Calculated properties

Task: estimate the r²SCAN+D4 result for NbSeBr (No. 186).
Answer: net magnetization 0.00 μ_B/atom

Task: estimate the r2SCAN meta-GGA result for Tb₂Ni₃Si₁₀ (No. 65) (remark: 4f levels left out).
Answer: calculated band-gap energy 0.00 eV

Task: estimate the r²SCAN+rVV10 result for Na₂SO₄-V.
Answer: ΔEf -2.01 eV atom⁻¹
Measurements on it find a formation enthalpy of -1387.1 kJ/mol (orthorhombic, 298 K).

Q: What does r²SCAN+rVV10 give for CaIn₄I₄Br₂ (No. 128)?
A: The ΔEf is -0.97 eV atom⁻¹.

Task: estimate the r²SCAN+rVV10 result for BiTe (No. 164).
Answer: hyperbolic bandwidth 0.00 eV, chroma √(a*² + b*²) 4, CIELAB L* 87, a* (redness/greenness) -1, b* value -4 and solar absorption efficiency of a flat surface 37 %

Task: estimate the anisotropic Eliashberg theory in PBEsol result for L21 Cu₂ZnAl (No. 225).
Answer: superconducting critical temperature Tc (anisotropic Migdal–Eliashberg) 0.0 K

Q: What does r²SCAN+rVV10 give for RbC2O2 (P4/mmm)?
A: The crystal density is 2.70 g cm⁻³ and the E_coh per atom is 5.48 eV atom⁻¹.

Task: estimate the HSE06 hybrid DFT result for CsLiHfSe₃ (No. 63).
Answer: calculated band-gap energy 1.93 eV

Q: What does r2SCAN meta-GGA give for Pa₃P₄ (No. 220)?
A: The crystal density is 9.52 g cm⁻³, the formation energy with respect to competing phases is -27 meV/atom, the E_coh per atom is 6.03 eV atom⁻¹ and the electronic density of states at the Fermi level N(EF) is 1.37 per eV per atom.

Q: What does r2SCAN meta-GGA give for KInCl₄ (No. 63)?
A: The volume is 33.4 Å^3/atom.

Q: What does r²SCAN, for the best-conducting or the mean polarisation give for LiCo₂P₂ (No. 139)?
A: The lowest plasmon energy (best-conducting or mean polarization) is 21.55 eV.

Task: estimate the r²SCAN+rVV10 result for LiBO₂ (No. 121).
Answer: crystal density 1.58 g cm⁻³, formation energy with respect to competing phases 77 meV/atom and E_coh per atom 5.93 eV atom⁻¹
Experiment gives LiBO2 (phase not stated) a density of 2.18 g/cm³ (298 K, monoclinic).